First-principles data

TiO2:Al (rutile, 2 Al_Ti + 1 V_O in 16 f.u.), (110) epilayer, +2% biaxial strain, most stable atomic arrangement identified, sp. gr. Cm, ideal rutile crystal axes chosen so that a ≤ b by PBEsol on r2SCAN+rVV10 geometries (remark: not checked against measurements; the rutile cell can't hold a distortion that may lower it; for one orientation of the dopants) => mean Al Born charge Z* parallel to a 3.96 e, mean aluminum dynamical effective charge along the b axis 3.96 e, mean Al Born charge Z* parallel to the c axis 3.56 e, mean Ti Born charge Z* parallel to a 5.42 e, mean titanium dynamical effective charge along the b axis 5.42 e, mean Ti Born charge Z* parallel to the c axis 6.76 e